{"formula": "magnesium oxide MgO", "case": "substitutional manganese on the magnesium site, neutral charge state, spin magnetic moment 5 μ_B", "xc": "r2SCAN + T-matrix and Boltzmann transport", "remark": "this method missed its lab check; leaves out scattering by the defect's spin or reorientation", "lattice thermal conductivity at 300 K for a defect concentration of 1 × 10¹⁷ cm⁻³ [W/(m K)]": 53.8, "phononic thermal conductivity at 300 K with 1 × 10¹⁸ defects per cubic centimeter [W/(m K)]": 53.6, "κ_L at 300 K with 1 × 10¹⁹ defects/cm³ [W/(m K)]": 52.4, "phononic thermal conductivity at 300 K with 1 × 10²⁰ defects per cubic centimeter [W/(m K)]": 45.6, "κ_lat(300 K) at a defect concentration of 1×10²¹ cm⁻³ [W/(m K)]": 28.5}
{"formula": "bixbyite In2O3", "case": "substitutional arsenic on the oxygen site, q = +1, As relaxed off-site, no electron–phonon scattering, defect density 1e20 cm⁻³", "xc": "r2SCAN + T-matrix and Boltzmann transport", "remark": "this method missed its lab check on dopants that give free carriers; the defect's scattering is probably a little low", "lattice thermal conductivity at 300 K with defect scattering from force-constant changes only [W/(m K)]": 10.1}
{"formula": "3C-SiC", "case": "substitutional yttrium on the carbon site, q = +3, Y relaxed off-site, no electron–phonon scattering, defect density 1e20 cm⁻³", "xc": "r2SCAN + T-matrix and Boltzmann transport", "remark": "this method missed its lab check on dopants that give free carriers; the defect's scattering is probably a little low; may not be converged in the phonon mesh", "lattice thermal conductivity (T = 300 K, boundary mean free path Λ_b = 20 nm) [W/(m K)]": 25.1, "lattice thermal conductivity (T = 300 K, boundary mean free path Λ_b = 100 nm) [W/(m K)]": 46.7, "lattice thermal conductivity (T = 300 K, boundary mean free path Λ_b = 1000 nm) [W/(m K)]": 67.0}
{"formula": "aluminum nitride AlN", "case": "substitutional gadolinium on the aluminum site, uncharged defects at 1E20/cm3, mean over crystal directions", "xc": "HSE06 (partly with r2SCAN force constants) + T-matrix and Boltzmann transport", "remark": "the same calculation in r2SCAN missed its lab check", "lattice thermal conductivity κ_L at 300 K in the mass-only approximation for defect scattering [W/(m K)]": 127, "lattice thermal conductivity at 300 K with defect scattering from force-constant changes only [W/(m K)]": 173}
{"formula": "c-BN", "case": "substitutional phosphorus on the boron site, neutral defects at 1e20 cm⁻³", "xc": "PBEsol (partly with r2SCAN force constants) + T-matrix and Boltzmann transport", "remark": "the same calculation in r2SCAN missed its lab check; from a small supercell, whose images affect the defect strongly", "lattice thermal conductivity (T = 300 K, boundary mean free path Λ_b = 20 nm) [W/(m K)]": 54.9, "lattice thermal conductivity (T = 300 K, boundary mean free path Λ_b = 100 nm) [W/(m K)]": 125, "lattice thermal conductivity (T = 300 K, boundary mean free path Λ_b = 1000 nm) [W/(m K)]": 215}
{"formula": "zinc indium gallium oxide ZnInGaO4", "sg": "No. 160", "case": "substitutional boron on the indium site, ordered structure, neutral defect, B relaxed off-site, resembling an interstitial–vacancy pair, defect concentration 1×10²⁰ cm⁻³", "xc": "HSE06 (partly with r2SCAN force constants) + T-matrix and Boltzmann transport", "remark": "the same calculation in r2SCAN missed its lab check; the real, disordered material conducts heat much less well", "κ_L (⊥ c, 300 K) [W/(m K)]": 17.7, "c-axis lattice thermal conductivity κ_L at 300 K [W/(m K)]": 14.5}
{"formula": "β-Si3N4", "sg": "No. 176", "case": "substitutional vanadium on the silicon site, 1 × 10^20 defects per cm^3, each with charge -1 and 2 unpaired electrons, no scattering by free carriers, mean over crystal directions", "xc": "PBEsol (partly with r2SCAN force constants) + T-matrix and Boltzmann transport", "remark": "the same calculation in r2SCAN missed its lab check on dopants that give free carriers; leaves out scattering by the defect's spin or reorientation; this method makes the pure crystal's conductivity far too high", "lattice thermal conductivity κ_L at 300 K in the mass-only approximation for defect scattering [W/(m K)]": 132}
{"formula": "sapphire (Al2O3)", "case": "substitutional phosphorus on the aluminum site, defect charge q = 0, orientation-averaged", "xc": "HSE06 (partly with r2SCAN force constants) + T-matrix and Boltzmann transport", "remark": "the same calculation in r2SCAN missed its lab check", "lattice thermal conductivity at 300 K for a defect concentration of 1 × 10¹⁷ cm⁻³ [W/(m K)]": 37.3, "phononic thermal conductivity at 300 K with 1 × 10¹⁸ defects per cubic centimeter [W/(m K)]": 37.2, "κ_L at 300 K with 1 × 10¹⁹ defects/cm³ [W/(m K)]": 36.3, "phononic thermal conductivity at 300 K with 1 × 10²⁰ defects per cubic centimeter [W/(m K)]": 30.2, "κ_lat(300 K) at a defect concentration of 1×10²¹ cm⁻³ [W/(m K)]": 17.4}
{"formula": "C", "sg": "No. 227", "case": "substitutional oxygen, charge state +1, 1 unpaired electron, free-carrier scattering neglected, defect concentration 1 × 10²⁰ cm⁻³", "xc": "r2SCAN + T-matrix and Boltzmann transport", "remark": "this method missed its lab check on dopants that give free carriers; leaves out scattering by the defect's spin or reorientation", "lattice thermal conductivity κ_L at 300 K in the mass-only approximation for defect scattering [W/(m K)]": 1990, "lattice thermal conductivity at 300 K with defect scattering from force-constant changes only [W/(m K)]": 912}
{"formula": "diamond cubic Si", "sg": "Fd-3m", "case": "Br on Si's site, charge +1, no free-carrier scattering, 1e20 defects/cm³", "xc": "HSE06 (partly with r2SCAN force constants) + T-matrix and Boltzmann transport", "remark": "the same calculation in r2SCAN missed its lab check on dopants that give free carriers; rough, as its electronic state depends on the k-points", "lattice thermal conductivity (T = 300 K, boundary mean free path Λ_b = 20 nm) [W/(m K)]": 12.8, "lattice thermal conductivity (T = 300 K, boundary mean free path Λ_b = 100 nm) [W/(m K)]": 22.7, "lattice thermal conductivity (T = 300 K, boundary mean free path Λ_b = 1000 nm) [W/(m K)]": 32.2}
{"formula": "beta-Ga2O3", "sg": "C2/m", "case": "interstitial H, charge +1, no free-carrier scattering, 1e20 defects/cm³, axes b < c < a", "xc": "r2SCAN + T-matrix and Boltzmann transport", "remark": "this method missed its lab check on dopants that give free carriers; the defect's scattering is probably a little low", "lattice thermal conductivity along the a axis at 300 K [W/(m K)]": 13.6, "κ_L along b at 300 K [W/(m K)]": 21.6, "κ_lat normal to the ab plane at 300 K [W/(m K)]": 17.4}
{"formula": "gallium arsenide GaAs", "case": "substitutional sodium on the gallium site, 1×10²⁰ cm⁻³ of defects in the -2 charge state, neglecting phonon-carrier scattering", "xc": "r2SCAN + T-matrix and Boltzmann transport", "remark": "this method missed its lab check on dopants that give free carriers; the defect's scattering is probably a little low", "lattice thermal conductivity (T = 300 K, boundary mean free path Λ_b = 20 nm) [W/(m K)]": 5.17, "lattice thermal conductivity (T = 300 K, boundary mean free path Λ_b = 100 nm) [W/(m K)]": 9.27, "lattice thermal conductivity (T = 300 K, boundary mean free path Λ_b = 1000 nm) [W/(m K)]": 14.0}
{"formula": "zinc oxide ZnO", "case": "substitutional antimony on the zinc site, 1×10²⁰ cm⁻³ of defects in the +3 charge state, neglecting phonon-carrier scattering", "xc": "r2SCAN + T-matrix and Boltzmann transport", "remark": "this method missed its lab check on dopants that give free carriers; the defect's scattering is probably a little low; the change in the bonds probably reaches beyond the atoms calculated", "κ_L (⊥ c, 300 K) [W/(m K)]": 23.2, "c-axis lattice thermal conductivity κ_L at 300 K [W/(m K)]": 22.4}
{"formula": "indium phosphide InP", "case": "substitutional ruthenium on the indium site, 1×10²⁰ cm⁻³ of defects in the +1 charge state, neglecting phonon-carrier scattering", "xc": "HSE06 (partly with r2SCAN force constants) + T-matrix and Boltzmann transport", "remark": "the same calculation in r2SCAN missed its lab check on dopants that give free carriers; the defect's scattering is probably a little low; from a small supercell, whose images affect the defect strongly", "lattice thermal conductivity at 300 K with defect scattering from force-constant changes only [W/(m K)]": 40.4}
{"formula": "aluminum antimonide AlSb", "case": "substitutional nitrogen on the antimony site, neutral defects at 1e20 cm⁻³", "xc": "r2SCAN + T-matrix and Boltzmann transport", "remark": "this method missed its lab check", "lattice thermal conductivity (T = 300 K, boundary mean free path Λ_b = 20 nm) [W/(m K)]": 3.77, "lattice thermal conductivity (T = 300 K, boundary mean free path Λ_b = 100 nm) [W/(m K)]": 7.53, "lattice thermal conductivity (T = 300 K, boundary mean free path Λ_b = 1000 nm) [W/(m K)]": 15.0}
{"formula": "gallium nitride GaN", "case": "substitutional arsenic on the nitrogen site, charge state +1, 1 unpaired electron, free-carrier scattering neglected, defect concentration 1×10²⁰ cm⁻³, directionally averaged", "xc": "HSE06 (partly with r2SCAN force constants) + T-matrix and Boltzmann transport", "remark": "the same calculation in r2SCAN missed its lab check on dopants that give free carriers; leaves out scattering by the defect's spin or reorientation; rough, as its electronic state depends on the k-points", "lattice thermal conductivity κ_L at 300 K in the mass-only approximation for defect scattering [W/(m K)]": 172}